crystal	symmetry	system	method	remark	result
zinc-blende GaAs	F-43m	Sn on Ga's site next to a vacancy of As, net spin 0 μB at charge +2 and 1 μB at charge +1	DD-r2SCAN	one charge is never the lowest (negative U); such values missed their lab check	free-to-bound emission linewidth at 0 K (hole capture in charge state +1) 0.12 eV
amorphous oxide with a metal composition of In:Ga:Zn = 4:1:1	-	In atom (neighbours O at 2.07, 2.09, 2.11, 2.14 and 2.15 Å; nearest metal In at 2.96 Å; 2.2 Å from the defect) at an O vacancy (charge +2; the missing O was bonded to 4 In; nearest metals In at 2.2 Å, In at 2.5 Å, In at 2.5 Å, In at 2.6 Å and In at 3.1 Å)	LAK on r2SCAN geometries	such values missed their lab check, which had only other elements; a learned potential made the glass	¹¹⁵In NMR quadrupolar coupling parameter C_Q 176 MHz; quadrupolar asymmetry parameter ηQ 0.76
amorphous oxide with a metal composition of In:Ga:Zn = 2:1:2	-	Zn atom (bonded to 4 O; 3.13 Å from the defect) at interstitial H (charge -1; as a hydroxyl; nearest metals In at 2.6 Å, In at 2.6 Å, Zn at 2.8 Å, In at 2.9 Å and Zn at 3.1 Å)	HSE06 on r2SCAN geometries	such values missed their lab check; a learned potential made the glass; it may ionize in a larger cell; metals trap two of the electrons, and in HSE06 such forms are almost never as stable as charge +1	nuclear quadrupole coupling constant C_Q of ⁶⁷Zn -26.9 MHz
Ir(hfac)(CO)2 adsorbed on Ir(211) precovered with 5.5 H per nm²	-	1.82 nm² cell, hfac: hexafluoroacetylacetonate	optB88-vdW//rev-vdW-DF2	the same calculation in rev-vdW-DF2 missed its lab check on clean surfaces; an adsorbed state may be short-lived	ΔΔE_ads vs. clean surface (positive = weaker binding) 1.33 eV